First-principles data

r2SCAN+U gives Ba2VO4 [P21/c] a computed least direct gap of 1.06 eV and a computed band gap with spin-orbit coupling of 1.02 eV.
HSE06 hybrid DFT predicts that KMgP [P4/nmm] has a computed least direct gap of 2.63 eV.
r2SCAN+rVV10 predicts that LaNbSe4 [I-42m] has a computed least direct gap of 0.44 eV.
r2SCANh gives BaCo2O3 [Fdd2] a computed least direct gap of 3.18 eV, a density of 5.81 g/cm³ and an energy above competing phases of 110 meV/atom.
r2SCAN+rVV10 gives TlAsTe2 [R-3m] a computed least direct gap of 0.47 eV.
r2SCAN+rVV10 gives Zn3O2Se [P21] a computed least direct gap of 0.93 eV.
HSE06 hybrid DFT gives Cs2CoO3 [Cmcm] a computed least direct gap of 3.06 eV, a density of 4.55 g/cm³ and an energy above competing phases of 15 meV/atom.
HSEsol predicts that NaAlGe [Pnma] has a computed least direct gap of 0.64 eV, a computed band gap with spin-orbit coupling of 0.40 eV, a density of 3.43 g/cm³ and an energy above competing phases of 23 meV/atom.
In the lab, MnTe (P63/mmc) shows a smallest direct gap of 1.3 eV (NiAs type, approximate). HSE06 hybrid DFT predicts that α-MnTe [P63/mmc] has a computed least direct gap of 2.14 eV.
Experimentally, As2Se3 (phase not stated) has a smallest direct gap of 2.2 eV (single crystal, optical absorption and photoconduction). HSE06 hybrid DFT gives arsenic(III) selenide [R-3m] a computed least direct gap of 0.86 eV.
HSE06 hybrid DFT predicts that TaNbS4 [Pmma] has a computed least direct gap of 0.61 eV.
HSE06 hybrid DFT gives FeAlTeO6 [P-421m] a computed least direct gap of 3.45 eV.
HSE06 hybrid DFT gives sodium nickel fluoride [Cmcm] a computed least direct gap of 6.36 eV.
r2SCAN+rVV10 gives ZrO(NO2)2 [P21/m] a computed least direct gap of 1.79 eV.
HSE06 hybrid DFT gives FeWN2 [P63/mmc] a computed least direct gap of 1.50 eV.
r2SCAN+rVV10 gives YAu4P2F [Cmce] a computed least direct gap of 0.87 eV.